BLYP run on TiSSe, sheet, -2.4% biaxial strain in its plane finished: density of states within about 0.2 eV of the Fermi energy = 0.223 states/eV per atom, strain-induced change in total energy = 11.74 meV/atom, average in-plane stress (tensile positive) = -2.213 N/m
GGA-PBEsol run on Mg2 Th1 in Fd-3m finished: density of states within about 0.2 eV of the Fermi energy = 0.893 states/eV per atom, G_H = 19.73 GPa, Hill Young's modulus E_H = 52.64 GPa, elastic constant C11 = 88.90 GPa, elastic constant C12 = 34.79 GPa, elastic constant C44 = 15.94 GPa